DFT results

1. HfSnGeSi3N8 [Pm, no. 6]: GGA-PBEsol calculated energy band gap 1.95 eV
2. In4PAs2Sb [Cm, no. 8], -2.25% biaxial strain in the (001) plane: HSE03 (remark: doubtful: the step to a band edge, which was taken from another method's bands, may not hold here) calculated energy band gap 0.00 eV
3. TaTi3Si4 [Pmmm, no. 47]: PET-MAD-S 1.6 (machine-learned potential) shear modulus (VRH average) 61.81 GPa, Hill-averaged Young's modulus 161.6 GPa, ν (Hill average) 0.307, longitudinal sound velocity vl (polycrystalline) 6.010 km s⁻¹, S-wave velocity of the polycrystalline material 3.172 km s⁻¹, Debye temperature ΘD from the average sound velocity 430.4 K
4. rock-salt rubidium fluoride [Fm-3m, no. 225], -2% biaxial strain in the (110) plane: RPBE+D3 calculated energy band gap 5.58 eV [measured: unstrained RbF (NaCl structure, Fm-3m): band gap 10.35 eV]
5. Pb4Se3S [Pm-3m, no. 221]: r2SCAN meta-GGA (remark: without LO-TO splitting) highest Γ-point phonon frequency 89 cm-1
6. WTi2SnS8 [C2/m]: GFN1-xTB (tight binding) bulk modulus K 32 GPa
7. GeSi5N8 [Pm], +1% uniaxial strain along [010]: GGA-PBE a-axis length 7.703 Å, lattice parameter b 2.984 Å, unit-cell edge length c 7.727 Å, theoretical density 3.501 g cm⁻³, average nearest-neighbour interatomic distance 1.751 Å, smallest first-neighbour distance of germanium 1.818 Å
8. Sn2TiGeS4Se4 [C2, no. 5], on the lattice of Sn2SiGeS4Se4: r2SCAN meta-GGA average nearest-neighbour interatomic distance 2.319 Å, average distance from the Ti site to its 4 nearest neighbors 2.335 Å
9. Ta2Nb3N5 [Amm2]: GGA-PBE (remark: doubtful) electronic DOS in a window of about ±0.2 eV centered on the Fermi energy 0.069 states/eV per atom
10. NbSiC2 [R3m, no. 160], -0.75% uniaxial strain along [1-100]: GGA-PBE electronic DOS in a window of about ±0.2 eV centered on the Fermi energy 0.457 states/eV per atom, average electron speed at the Fermi level 3.464 10⁵ m/s
11. TaMoIrAg [Pmm2, no. 25]: DFT-LDA theoretical density 15.62 g cm⁻³, average nearest-neighbour interatomic distance 2.756 Å, a-axis length 2.782 Å, lattice parameter b 4.482 Å, unit-cell edge length c 4.918 Å, average distance from the Ta site to its 12 nearest neighbors 2.793 Å
12. CdMg5Te6 [C2], +2% uniaxial strain along [010]: PET-MAD-S 1.6 (machine-learned potential) energy difference ΔE with respect to the unstrained lattice 2.153 meV atom⁻¹, uniaxial tensile stress (negative in compression) 1.220 GPa
13. Sc2In3GaN6 [Cm, no. 8], -2.4% biaxial strain in the (001) plane: GGA-PBEsol effective mass of electrons 0.24 mₑ
14. Ni3Sn2Bi2 [Cm, no. 8], +1% uniaxial strain along [100]: r2SCAN+rVV10 electronic DOS in a window of about ±0.2 eV centered on the Fermi energy 0.410 states/eV per atom
15. In3AlP4 [I-42m, no. 121]: LAK (remark: doubtful: it includes the strain energy of another functional's geometry) formation energy per atom -0.52 eV atom⁻¹
16. O3-NaCrO2 [R-3m]: GGA-PBEsol (remark: not the ground state) minimum optical phonon frequency ω_min at the Γ point (imaginary modes negative) 187.4 cm-1
17. NbRu [Pm-3m, no. 221], on the lattice of HfRu: DFT-LDA electronic DOS in a window of about ±0.2 eV centered on the Fermi energy 1.763 states/eV per atom, average electron speed at the Fermi level 2.816 10⁵ m/s
18. Mo2Te3S, 2D sheet: HSE06@PBE calculated smallest direct gap 1.649 eV
19. In4GaP4As [Cm]: GGA-PBEsol effective mass of electrons 0.04 mₑ
20. CoSi (cobalt monosilicide) [P63/mmc, no. 194]: DFT-LDA electronic DOS in a window of about ±0.2 eV centered on the Fermi energy 0.486 states/eV per atom, average electron speed at the Fermi level 5.488 10⁵ m/s
21. Hf4InAlC2 [P-6m2]: PET-OMat-S (machine-learned potential) bulk modulus K 132 GPa
22. YSc2InN4 [R-3m], -2.4% uniaxial strain along [0001]: optB88-vdW effective mass of electrons 0.41 mₑ
23. M'-yttrium tantalate [P2/c, no. 13], +1% biaxial strain in the (010) plane: GGA-PBE hole effective mass mh* harmonically averaged over directions 1.992 mₑ, energy difference ΔE with respect to the unstrained lattice 2.501 meV atom⁻¹, average in-plane stress (tensile positive) 3.138 GPa
24. Pb2Si3 [C2/m]: r2SCAN meta-GGA formation energy per atom 0.30 eV atom⁻¹
25. ZrTiC2 [P4/mmm, no. 123]: PW91 calculated energy band gap 0.00 eV
26. Hf2Nb2VC5 [R3m, no. 160]: GGA-PBEsol formation energy per atom -0.74 eV atom⁻¹
27. InTaO4 (indium tantalate) [Cmc21, no. 36]: GGA-PBE formation energy per atom -2.24 eV atom⁻¹
28. ScTaFe4 [P63mc, no. 186]: GGA-PBE magnetic moment per atom 0.98 μB/atom
29. PbSiO3 (lead metasilicate) [Pm-3m, no. 221], +2.25% shear strain between [001] and [110]: DFT-LDA energy difference ΔE with respect to the unstrained lattice 3.487 meV atom⁻¹, shear stress 5.021 GPa
30. NbWO4 [I-4m2, no. 119]: MS2 cell volume per atom 11.3 Å3/atom
31. VFe2Al [Fm-3m, no. 225], -1.5% uniaxial strain along [001]: r2SCAN meta-GGA minimum optical phonon frequency ω_min at the Γ point (imaginary modes negative) 253.9 cm-1
32. 15R-SiC [R3m], +1.2% biaxial strain in the (0001) plane: GGA-PBEsol out-of-plane strain normal to (0001) -0.246 %